Computed values

- Co2Ni5Ir2 (space group P-1): r²SCAN average QTAIM atomic volume of Co 10.0 Å3, average QTAIM atomic volume of Ni 10.6 Å3, average QTAIM atomic volume of Ir 15.7 Å3
- hexagonal Ag3Au12In (space group #187): r²SCAN Ag–Au nearest-neighbor distance 2.90 Å, shortest Au–Au distance 2.90 Å, Au–In nearest-neighbor distance 2.90 Å
- orthorhombic K2Nd(NO3)5·2H2O (space group #43): r²SCAN electron effective mass m* 20.00 m₀
- AgAuGa2Te4 (space group I-4): r²SCAN non-SOC r2SCAN band gap 0.30 eV
- rhombohedral Ba3ScUS6 (space group #167): r²SCAN+rVV10 magnitude of the U spin magnetic moment with spin-orbit coupling 2.32 μB, total spin moment M_spin with spin–orbit coupling (SOC) 2.89 μB per formula unit
- triclinic InPS4 (space group #2): r²SCAN+rVV10 C24 4.2 GPa, C25 -0.5 GPa, C26 -2.4 GPa, C34 3.1 GPa, C35 0.8 GPa, C36 -0.2 GPa
- orthorhombic KMoO2(PO4) (space group #70): r²SCAN valence-band separation E_v1 − E_v2 0.00 eV
- monoclinic Na2TlAg3Cl6 (space group #12): r²SCAN+rVV10 calculated band gap E_g 2.73 eV
- monoclinic NbV3Te8 (space group #8): r²SCAN+rVV10 V–Te nearest-neighbor distance 2.67 Å, Nb–Te nearest-neighbor distance 2.74 Å
- orthorhombic ErWC2 (space group #62): r²SCAN avg. Bader charge (Er) 1.76 e, avg. Bader charge (W) 1.61 e, avg. Bader charge (C) -1.68 e
- tetragonal W3Al4 (space group #139): r²SCAN colour parameter L* 69, redness (a*) 5, b* (CIELAB color) -6, C* 8
- alpha-pentalithium aluminate: r²SCAN electron effective mass along b 0.60 m₀, effective electron mass in the a direction 0.61 m₀, c-axis electron effective mass 0.64 m₀